First-principles data

When Ca3Ir2Ge4(010) (C2/m) (8.6 Å slab) is calculated with HSE06 hybrid DFT (remark: doubtful: it includes the strain energy of another functional's geometry), the surface energy γ is 1.01 J/m2.
We ran DFT (PBEsol) on Ca_Mg (next to 4 Pt and 4 Rh) in Mg3RhPt2 (P-3m1) (sublattice concentration 1/24) and found that its substitution energy E_sub is 0.79 eV.
We ran PBEsol+D3(BJ) on the (11-20) surface of Cs3Cl2Br (P-3m1) (12.4 Å film) and found that its EA is 0.73 eV.
We ran rMS-RPBEl on IrPtNi4Al6 (P1) and found that its electronic density of states near the Fermi level (within about 0.4 eV) is 0.381 states/eV per atom.
We ran r2SCAN meta-GGA on Ni8N(111) (Fm-3m) (8.2 Å slab) and found that its avg. NN distance rNN is 1.992 Å, its height difference between the highest and lowest nuclei in the film is 6.160 Å and its shortest nearest-neighbor distance is 1.832 Å.
We ran r2SCAN meta-GGA on Au3Cu(100) (I4/mmm) (7.9 Å slab) and found that its electronic density of states near the Fermi level (within about 0.2 eV) is 0.306 states/eV per atom.
When V_Ti (q = 0) in MgTiCu4 (P4/mmm) (24-atom supercell) is calculated with r2SCAN meta-GGA, the electronic density of states near the Fermi level (within about 0.4 eV) is 0.471 states/eV per atom, the spin polarisation in the vicinity of the Fermi level is 10.80 % and the largest on-site spin moment is 0.695 Bohr magnetons.
In experiments on HgSe (F-43m), the ionisation energy is 5.8 eV (photoelectric threshold). When a sheet of HgSe (Pnma) (1 layer) is calculated with rev-vdW-DF2, the valence band maximum below the vacuum level is 5.21 eV.
We ran DFT (PBEsol) on Ru_Rh (site 2 of 3) in Sr2MgRh4As3 (C222) (sublattice concentration 1/12) and found that its substitution energy E_sub is 0.39 eV.
We ran DFT (PBEsol) on Pt5AgZn6(010) (Cmmm) (12.0 Å slab) and found that its electronic density of states near the Fermi level (within about 0.2 eV) is 0.357 states/eV per atom.
We ran GW (G₀W₀@r2SCAN) on Ge_O in delafossite CuInO2 (sublattice concentration 1/26) and found that its theoretical largest energy gap near the Fermi level is 1.360 eV and its theoretical energy of the lowest unoccupied state relative to the highest occupied state is 1.360 eV.
When SnAu(110) (Pm-3m) (14.8 Å slab) is calculated with HSE06 hybrid DFT (remark: doubtful: it includes the strain energy of another functional's geometry), the surface energy γ is 0.36 J/m2.
We ran DFT-LDA on V_Sb (q = 0) (site 5 of 6) in a sheet of Sb6S4Se2Te3 (relative to the pure elements, supercell of 30 atoms) (remark: doubtful: it includes the strain energy of another functional's geometry) and found that its ΔEf is 1.68 eV.
When V_O (q = 0) (site 3 of 3) in MgNb2O6 (P2_1/c) (relative to the pure elements, supercell of 36 atoms) is calculated with r2SCAN meta-GGA (remark: doubtful), the ΔEf is 6.47 eV.
When In_Au in fcc Au (sublattice concentration 1/27) is calculated with HSE06 hybrid DFT (remark: doubtful), the electronic density of states near the Fermi level (within about 0.4 eV) is 0.202 states/eV per atom.
We ran MACE-MPA-0 (machine-learned potential) on the (11-20) surface of MgMoN2 (P63/mmc) (4.3 Å film) and found that its surface energy γ is 1.99 J/m2.
When Fe6CoNi (R-3m) is calculated with OFR2, the electronic density of states near the Fermi level (within about 0.4 eV) is 0.709 states/eV per atom, the spin polarisation in the vicinity of the Fermi level is -44.73 % and the largest on-site spin moment is 2.761 Bohr magnetons.
We ran HSE06 hybrid DFT on a neutral Ge-on-Se antisite (3-fold site) in Cr4GeSe8 (F-43m) (26-atom cell, from the pure elements) (remark: doubtful: it includes the strain energy of another functional's geometry) and found that its ΔEf is 3.54 eV.
We ran PET-OMat-S (machine-learned potential) on Zr2VCo2Cu (C2/m) and found that its B0 is 148 GPa.
When Ag3AuSb4Te4 (Cm) is calculated with DFT (PBEsol), the heat of formation is 0.00 eV per atom.
We ran r2SCAN meta-GGA on V_Hf (q = 0) in La2HfZrO7 (Imma) (44-atom supercell) and found that its total spin magnetic moment of the cell is 4 Bohr magnetons and its largest on-site spin moment is 0.699 Bohr magnetons.
We ran DFT (PBEsol) on Nb_Ta in MgTaRh2 (P4/mmm) (sublattice concentration 1/8) and found that its length of lattice vector a is 3.026 Å, its lattice constant c is 6.671 Å, its mean dopant-site bond length (CN = 8) is 2.755 Å and its volume change per atom is -0.365 %.
When a slab cut parallel to the (010) plane of La6Ag5Al (around 8 Å thick, {110} surface in the parent cubic setting) is calculated with HSE06 hybrid DFT, the electronic density of states near the Fermi level (within about 0.2 eV) is 0.737 states/eV per atom.
When FePt2Ni2 (R3m) is calculated with DFT (PBEsol), the net spin moment is 0.91 μB/atom.
When PdZn5(10-10) (P-62m) (4.1 Å slab) is calculated with HSE06 hybrid DFT, the theoretical band gap is 0.00 eV.
We ran rev-vdW-DF2 on the (101) surface of Ag9Cu (P4/m) (13.5 Å film) (remark: doubtful: it includes the strain energy of another functional's geometry) and found that its surface energy γ is 1.23 J/m2.
We ran HSE06 hybrid DFT on BaAl2Ga2O7 (P6_3/m) and found that its theoretical band gap is 5.79 eV.
We ran PET-OMat-S (machine-learned potential) on CoMg4Zn4 (P-6) and found that its polycrystalline shear modulus in the Voigt-Reuss-Hill approximation is 10.35 GPa, its VRH Young's modulus is 29.03 GPa, its highest Γ-point phonon frequency of the simulation cell is 294.5 1/cm and its VRH Poisson's ratio is 0.403.
When V_Cs (q = 0) (6-fold site) in Cs3AgF4 (Immm) (32-atom supercell) is calculated with r2SCAN+D3(BJ)-ATM, the total spin magnetic moment of the cell is 1 Bohr magnetons and the largest on-site spin moment is 0.195 Bohr magnetons.
When the (100) surface of Mn3Ga2Al2 (C2/m) (8.1 Å film) is calculated with DFT-LDA, the E_vac − EF is 4.61 eV.
When Ga4P3Sb(010) (Cm) (5.9 Å slab) is calculated with AM05, the valence band maximum below the vacuum level is 5.02 eV.
We ran r2SCAN+rVV10 on InCrGaF6 (C2) and found that its largest on-site spin moment is 3.331 Bohr magnetons.